First-principles data

bulk diffusion of Au in fcc Cu; DFT (PBEsol) (remark: the same calculation in r2SCAN missed its lab check); activation energy including any defect formation 1.93 eV
Al self-diffusion along the Σ11 (113)[1-10] symmetric tilt grain boundary in fcc Al; r2SCAN meta-GGA (remark: this method missed its lab check); activation energy including any defect formation (along [1-10]) 0.91 eV; activation energy including any defect formation (along [33-2]) 1.38 eV